Y3Si4 (Cmcm), Ge substituting for Si (next to 2 Si), 1 in 16 by HISS -> density of states within about 0.4 eV of the Fermi energy 0.270 states/eV per atom
La2FeNiGe4 (Amm2), neutral Ni-on-Fe antisite, 32-atom cell by r2SCAN+rVV10 -> density of states within about 0.4 eV of the Fermi energy 0.477 states/eV per atom, spin polarization around the Fermi energy -16.12 %, M_tot per cell 7.532 Bohr magnetons, largest atomic spin magnetic moment 2.592 Bohr magnetons
Y2RuCo (P4/mmm) by DFT (PBEsol) -> density of states within about 0.4 eV of the Fermi energy 0.827 states/eV per atom
triclinic Nb3Rh7 (P-1), neutral N interstitial, 30-atom cell by HSE06 hybrid DFT -> density of states within about 0.4 eV of the Fermi energy 0.478 states/eV per atom
NbRh (P4/mmm), Mn substituting for Nb, 1 in 16 by HSE06 hybrid DFT -> density of states within about 0.4 eV of the Fermi energy 0.550 states/eV per atom
trigonal Nb3TiC2Ge2 (P3m1), neutral interstitial C, 32-atom cell by r2SCAN meta-GGA -> density of states within about 0.4 eV of the Fermi energy 0.408 states/eV per atom
orthorhombic Ru4AlGe5 (Amm2) by DFT (PBEsol) -> density of states within about 0.4 eV of the Fermi energy 0.685 states/eV per atom, spin polarization around the Fermi energy 3.81 %, largest atomic spin magnetic moment 0.304 Bohr magnetons
trigonal Mg3Y3PdGa2 (P31m), neutral Y monovacancy, 27-atom cell by r2SCAN meta-GGA -> density of states within about 0.4 eV of the Fermi energy 0.714 states/eV per atom
trigonal Ni2AgAl3 (P3m1), neutral Ni-on-Ag antisite defect, 24-atom cell by mBEEF -> density of states within about 0.4 eV of the Fermi energy 0.491 states/eV per atom
orthorhombic Hf2NiSi3 (Fmmm), Sn-for-Si substitution (site 1 of 2), 1 in 18 by N12 -> density of states within about 0.4 eV of the Fermi energy 0.280 states/eV per atom
Sr8AsP5 (I-4), neutral P vacancy (site 2 of 2), 28-atom cell by DFT (PBEsol) -> density of states within about 0.4 eV of the Fermi energy 0.494 states/eV per atom
tetragonal RuPt2CuAl8 (P422), Co-for-Pt substitution (next to 8 Al and 2 Cu), 1 in 8 by r2SCAN meta-GGA (remark: doubtful: the cells may differ in a second way, such as a distortion that only some of them made, so their differences needn't come from the stated change) -> density of states within about 0.4 eV of the Fermi energy 0.366 states/eV per atom
Ti2WP2 (P4/mbm) by WC -> density of states within about 0.4 eV of the Fermi energy 0.595 states/eV per atom
orthorhombic Sr2NiPt5Ga8 (Imma), far pair by r2SCAN+rVV10 -> density of states within about 0.4 eV of the Fermi energy 0.403 states/eV per atom, pair interaction energy E_int (negative values indicate attraction) -0.036 eV
orthorhombic Pd8InGa2 (Immm), Ni-for-Pd substitution (next to 2 Ga, 2 In and 7 Pd), 1 in 24 by DFT (PBEsol) -> density of states within about 0.4 eV of the Fermi energy 0.498 states/eV per atom
monoclinic Hf2Ni3Cu4 (C2/m), Mn-for-Hf substitution, 1 in 8 by DFT (PBEsol) -> density of states within about 0.4 eV of the Fermi energy 0.554 states/eV per atom, spin polarization around the Fermi energy -0.46 %, M_tot per cell 4.012 Bohr magnetons, largest atomic spin magnetic moment 3.757 Bohr magnetons
hexagonal Co3Ni3Cu (P63/m) by DFT (PBEsol) -> density of states within about 0.4 eV of the Fermi energy 1.145 states/eV per atom, spin polarization around the Fermi energy -68.43 %, GH 91.28 GPa, E_Hill 241.2 GPa, elastic constant C11 362.8 GPa, elastic constant C12 178.0 GPa
TaNiGa (P31m), Sn substituting for Ga, 1 in 9 by DFT-LDA -> density of states within about 0.4 eV of the Fermi energy 0.636 states/eV per atom
Sc4AgCu (P4/mmm) by HSEsol -> density of states within about 0.4 eV of the Fermi energy 0.750 states/eV per atom, spin polarization around the Fermi energy 7.91 %, largest atomic spin magnetic moment 0.436 Bohr magnetons
orthorhombic ordered Zr0.75Ti0.25N (Cmmm), neutral N monovacancy (next to 2 Ti and 4 Zr), 32-atom cell by r2SCAN+SOC -> density of states within about 0.4 eV of the Fermi energy 0.360 states/eV per atom
tetragonal Hf2Pt9Ga (P4/mmm), neutral Pt monovacancy (site 2 of 4), 24-atom cell by optB88-vdW -> density of states within about 0.4 eV of the Fermi energy 0.383 states/eV per atom
orthorhombic Ba2Pd4Sn3Bi (C222) by r2SCAN meta-GGA -> density of states within about 0.4 eV of the Fermi energy 0.488 states/eV per atom
hexagonal Laves phase MgIr2 by optPBE-vdW -> density of states within about 0.4 eV of the Fermi energy 0.735 states/eV per atom
orthorhombic Pd3Cu13 (Amm2), neutral Pd-on-Cu antisite defect (site 3 of 7), 32-atom cell by HSE06 hybrid DFT -> density of states within about 0.4 eV of the Fermi energy 0.228 states/eV per atom